Computed values

Q: What does r2SCAN+rVV10 give for PbPr3Te2 [Immm] (remark: 4f moments left out)?
A: The net magnetic moment μ is 0.0 μB per atom.

Q: What does r²SCAN give for the (101) surface of CuGe4Hf2 [Cmcm]?
A: The E_vac − EF is 4.3 eV.

Task: estimate the r²SCAN result for B2CoFe4Si [I4/mcm].
Answer: atomic volume 10 Å3/atom

Task: estimate the r²SCAN result for Ho3ScO6 [R-3].
Answer: E_form -3.9 eV per atom

Task: estimate the HSE result for Na4O12Sn5 [P-1].
Answer: lattice thermal conductivity (LTC) along the highest-LTC direction, HSE06-BTE, 300 K 1.93 W/(m·K)

Q: What does r²SCAN give for AlCa5 [Pnma]?
A: The bulk elastic modulus is 21 GPa.

Q: What does r2SCAN+rVV10, with independent particles give for V5Ge3 [P63/mcm]?
A: The film extinction coefficient at 193 nm is 2.23, the optical constant n of the film at a wavelength of 193 nm is 2.24 and the film thickness required to reach an optical density of 3 at 193 nm is 47 nm.

Q: What does the Boltzmann equation for a metal (r2SCAN, scaled by Ziman's formula, with PBEsol's spin-orbit correction) give for Sr3Cu4Sb4 [C2/m]?
A: The electrical resistivity due to phonon scattering at 77 K in the Ziman approximation, using r2SCAN with any correction for spin-orbit interaction is 10.32 μΩ-cm.

Q: What does r²SCAN give for HfN4Ti4 [C2/m]?
A: The ρ(300 K) for 8 nm × 8 nm wire from r2SCAN is 64.7 μΩ-cm.

Q: What does HSE give for Cd2CuInS4 [Cm]?
A: The net magnetic moment μ is 0.0 μB per atom.

Q: What does r2SCAN+rVV10 give for ordered GaTe0.25Se0.75 [Cm] (remark: without LO-TO splitting)?
A: The ω_max(Γ) is 302 cm-1.

Task: estimate the r²SCAN result for the (131) surface of LuO6TaTi [P21/c].
Answer: surface energy per unit area 1.2 J m⁻²

Task: estimate the r2SCAN+rVV10 result for Cl6HfHg3Se2 [P21/c].
Answer: modulus of rigidity 10 GPa and modulus of elasticity 27 GPa

Task: estimate the r2SCAN+rVV10 result for BiCuTe2 [P3m1].
Answer: E_form -0.1 eV per atom
As measured, BiCuTe2 (phase not stated) has a formation enthalpy of -61.3 kJ/mol (298 K, EMF).

Q: What does GGA-PBEsol give for Fe6Ga2B [P-62m]?
A: The average transport spin polarization P (phonon scattering only) is 89 %, the maximum spin polarization of the phonon-limited current over all directions is 92 %, the absolute value of the average spin polarisation of the phonon-limited current is 89 % and the phonon-limited electrical resistivity at 300 K in the lowest-resistivity direction is 14.59 μΩ-cm.

Q: What does r2SCAN+rVV10 give for La2ZnO4 [Pnma]?
A: The modulus of rigidity is 38 GPa and the modulus of elasticity is 100 GPa.